Compound & Symmetry & Case & Functional & Remark & Result & measured \\
\hline
CrCu7 & Fm-3m, no. 225 & neutral Cr-on-Cu antisite defect (next to 12 Cu), 32-atom cell & r²SCAN & - & average DOS within approximately ±0.4 eV of the Fermi level 0.354 states/eV per atom; degree of spin polarisation around EF -5.99 %; total magnetic moment per cell 21.15 Bohr magnetons; largest local spin magnetic moment μ_spin 3.557 Bohr magnetons & - \\
La3Pt4Ge2 & C2/m & - & PBEsol & - & a-axis lattice constant 11.13 Å; unit-cell parameter b 4.322 Å; unit-cell parameter c 8.623 Å; theoretical density 11.22 g/cm3; ⟨dNN⟩ 2.680 Å; angle between the a and c axes of the conventional cell 106.8 ° & - \\
Li4H16AsP3C4O12 & P1 & - & rVV10 & doubtful: the cell isn't fully relaxed & enthalpy of formation -1.23 eV atom⁻¹ & - \\
In4Ga3AlAs8 & Pm, no. 6 & neutral In monovacancy (site 3 of 4), 32-atom cell & HLE16 & doubtful: the moment doesn't fit the electron count, so bands are partly filled on this k-mesh & total magnetic moment per cell 2.699 Bohr magnetons; largest local spin magnetic moment μ_spin 0.453 Bohr magnetons & - \\
Hf3MoRu2 & - & (110) film, about 11 Å thick, with Co for the outermost Ru & HSE06 & - & average DOS within approximately ±0.2 eV of the Fermi level 0.656 states/eV per atom & - \\
ordered CdS0.25Te0.75 & Cm, no. 8 & - & vdW-DF2 & doubtful: the gap is so narrow that the bands may be crossed or inverted & calculated energy gap 0.09 eV & - \\
Ti4Ru & R-3m, no. 166 & (10-10) surface, 6.4 Å film & PBEsol & - & vacuum work function 3.61 eV & - \\
Cs2SnCl4Br2 & I4/mmm, no. 139 & (1 0 0) surface, 11.3 Å film & LDA & - & calculated smallest valence-to-conduction band gap at the same k-point 2.137 eV & - \\
L10 VIr & P4/mmm & (101) surface, 13.1 Å film & PET-OMat-S (machine-learned potential) & - & surface energy per unit area 2.21 J m⁻² & - \\
CaZnP & C2/m, no. 12 & - & HSEsol & - & calculated smallest valence-to-conduction band gap at the same k-point 1.200 eV & - \\
Ca3In12Sn & P4/mmm, no. 123 & substitutional Mg impurity at the In site (site 3 of 5), 1 in 24 & PBEsol & - & ΔE_sub 0.13 eV & - \\
BiSeBr & P3m1, no. 156 & ultrathin sheet, 2 layers & TPSS & - & hole effective mass mh* harmonically averaged over directions 1.161 m_0 & - \\
Sc2InS & R3m & (11-20) surface, 7.0 Å film & r2SCAN+SOC & - & average DOS within approximately ±0.2 eV of the Fermi level 0.765 states/eV per atom & - \\
BaCu2S2 & Pnma, no. 62 & (0 0 1) surface, 5.1 Å film & HSE06 & - & calculated energy gap 1.81 eV & bulk BaCu2S2 (α, Pnma): band gap = 2.3 eV \\
Nb2Mo2S3Se5 & Cm, no. 8 & ultrathin sheet, 2 layers & HISS & - & calculated energy gap 0.42 eV & - \\
ZnInNO & Pmc21 & - & HSE06 & - & calculated energy gap 1.09 eV & - \\
phenacite-type Ge3N4 & - & substitutional Sc impurity at the Ge site, 1 in 12 & r²SCAN & - & ΔE_sub -1.06 eV & - \\
NbPdSi & Pnma, no. 62 & substitutional Pt impurity at the Pd site, 1 in 8 & r2SCAN+rVV10 & - & ΔE_sub -0.45 eV & - \\
TiS2 & I41/amd, no. 141 & - & HLE17 & - & calculated energy separation between the highest filled and lowest empty states 0.000 eV & - \\
TiVAl2 & P4/mmm, no. 123 & (1 1 0) surface, 3.8 Å film & r2SCAN+rVV10 & - & net magnetization 0.18 Bohr magnetons per atom & - \\
Hf2ZrNbS8 & Pm, no. 6 & - & HISS & - & average DOS within approximately ±0.4 eV of the Fermi level 0.213 states/eV per atom & - \\
CaPtP & Pmc21 & neutral B interstitial, 24-atom cell, from the pure elements & PET-OMat-S (machine-learned potential) & - & energy of formation 1.66 eV & - \\
ScNi6P4 & P-6m2, no. 187 & - & LDA & - & average DOS within approximately ±0.4 eV of the Fermi level 0.541 states/eV per atom & - \\
Ba2Sc2O5 & C2/c, no. 15 & substitutional H impurity at the O site (site 2 of 4), 1 in 20 & HSE06 & doubtful: two programs disagree under PBEsol & calculated max. energy gap near EF 2.660 eV; calculated energy separation between the highest filled and lowest empty states 1.048 eV; total magnetic moment per cell 1 Bohr magnetons & - \\
SrCu2O2 & I41/amd, no. 141 & substitutional Ir impurity at the Sr site, 25% Ir & HSE06 & doubtful & calculated max. energy gap near EF 0.869 eV & undoped SrCu2O2 (tetragonal, I41/amd): band gap = 3.3 eV (direct) \\
Ti4SiGeW2C8 & Cm & - & PET-MAD-S 1.6 (machine-learned potential) & - & V/N 12.6 Å^3/atom & - \\
Ta4NbMo2C7 & Cm, no. 8 & substitutional Cr impurity at the Mo site (site 1 of 2), 1 in 6 & PBEsol & - & ΔE_sub 0.36 eV & - \\
CsGaC2O6 & P-1, no. 2 & - & PBEsol & doubtful: it relaxed to a cell whose proportions differ from the given one's by over 8% & V/N 13.5 Å^3/atom & - \\
wolframite-type ScTaO4 & P2/c, no. 13 & substitutional Ce impurity at the Sc site, 1 in 4 & DD-r2SCANH & - & calculated max. energy gap near EF 3.234 eV; calculated energy separation between the highest filled and lowest empty states 3.135 eV; total magnetic moment per cell 1 Bohr magnetons; largest local spin magnetic moment μ_spin 0.973 Bohr magnetons & - \\
TiGe2 & - & film with its surfaces parallel to the (0001) planes, about 11 Å thick, with Hf for the outermost Ti & HSE12s & - & calculated energy gap 0.00 eV & - \\
HfGeO4 & P4/nbm, no. 125 & (1 0 0) surface, 10.2 Å film & r2SCAN+D3(BJ)-ATM & - & surface energy per unit area 1.28 J m⁻² & - \\
Sr2O5I & C2, no. 5 & (0 0 1) surface, 11.3 Å film & r²SCAN & - & surface energy per unit area 0.53 J m⁻² & - \\